formula & system & functional & remark & result \\
\hline
β-Si3N4(0001) surface with 6.0 NH2/nm² and 6.0 NH/nm² & reaction N-Hf(NMe2)3* + NH3 → N-Hf(NH2)(NMe2)2* + HNMe2 (co-reactant's ligand exchange; following N-H* + Hf(NMe2)4 → N-Hf(NMe2)3* + HNMe2; the grafted Hf is bonded to one NH and one NH2 of the surface), 1.50 nm² cell & HSE06-D3(BJ)//r²SCAN+rVV10 & r2SCAN+rVV10 missed its lab check on barriers & activation barrier (from the adsorbed state) 0.92 eV; transition-state energy (relative to the separated reactants) 0.19 eV; reverse barrier (from the adsorbed products) 0.37 eV \\
methylated a-SiO2 representing SiOCH, with surface densities of 2.8 nm⁻² for Si-CH3 and 1.4 nm⁻² for OH & reaction C3H9Si* + H2O → C3H10OSi + H* at a full inhibitor layer of (dimethylamino)trimethylsilane (bound by SiMe3(NMe2) + H* → SiC3H9* + C2H7N; 0.7 per nm²), 1.45 nm² cell & rev-vdW-DF2//r²SCAN+rVV10 & r2SCAN+rVV10 missed its lab check on layers' densities and losses; one patch of a glass that a learned potential made; the slab may have a lower form & activation barrier (from the adsorbed state) 1.35 eV; transition-state energy (relative to the separated reactants) 1.06 eV; reaction energy (from the separated reactants to the adsorbed products) -0.41 eV; reaction energy (from the separated reactants to the separated products) 0.47 eV; desorption energy of the gaseous product 0.88 eV \\
Cl-covered NiAl(110) (6.5 Cl/nm² on the terrace) & etch step *NiCl + *Cl → NiCl2(g) (the Ni is an adatom, and takes Cl from the terrace), 0.92 nm² cell & r²SCAN+rVV10 & not checked against measurements & activation barrier 0.22 eV \\
a-Si2N2O with NH2, OH and NH surface densities of 1.7, 3.4 and 3.4 nm⁻² & reaction N-H* + SiH3Cl → N-SiH3* + HCl, 1.18 nm² cell & HSE06-D3(BJ)//r²SCAN+rVV10 & r2SCAN+rVV10 missed its lab check on barriers; its edge-sharing tetrahedra may be unusually reactive; one patch of a glass that a learned potential made; the saddle may be that of another motion; the slab has a lower form & activation barrier (from the adsorbed state) 0.61 eV; transition-state energy (relative to the separated reactants) 0.09 eV \\
bare cubic TaN(100), distorted & reaction MoO2Cl2 → MoO2Cl* + Cl*, 1.54 nm² cell & rev-vdW-DF2//r²SCAN+rVV10 & r2SCAN+rVV10 missed its lab check on barriers; a higher saddle may lie on the way; a structure isn't fully relaxed; its electronic state is in doubt; the ideal slab's distortion is peculiar to this cell; the saddle may be that of another motion & activation barrier (from the adsorbed state) 0.89 eV; transition-state energy (relative to the separated reactants) -4.92 eV \\
GaAs(111)B-2×2 free of foreign adsorbates & reaction Ga(CH3)3(g) → Ga(CH3)2* + CH3* (dissociative adsorption) at two atoms of one trimer (bare As and bare As), 1.66 nm² cell & ωB97M-V//r²SCAN+rVV10 & r2SCAN+rVV10 missed its lab check on barriers & activation barrier (from the adsorbed state) 1.57 eV; transition-state energy (relative to the separated reactants) 1.02 eV; overall barrier (largest rise from any state to a later one) 1.57 eV \\
otherwise clean Si(001)-2×1, with its top layer of Ge & reaction CH(CH3)2* → H* + C3H6(g) (β-hydride elimination; the group's β H atom goes to a surface Ge atom that is two bonds from its site) at the two atoms of one dimer (Ge-CH(CH3)2 and Ge-H), 2.36 nm² cell & rev-vdW-DF2//r²SCAN+rVV10 & not checked against measurements; a spin crossing wasn't calculated; a state with two lone dangling bonds may have a lower, spin-polarized form & activation barrier 1.64 eV; reverse barrier (from the adsorbed products) 0.61 eV; overall barrier (largest rise from any state to a later one, desorption included) 1.97 eV \\
bare W(110) slab & reaction AcOH → C2H3O2* + H* (by C-H scission; AcOH = acetic acid), 1.13 nm² cell & RPBE//r²SCAN+rVV10 & r2SCAN+rVV10 missed its lab check on barriers; the adsorbed molecule has a nearly broken bond & activation barrier (from the adsorbed state) 0.98 eV \\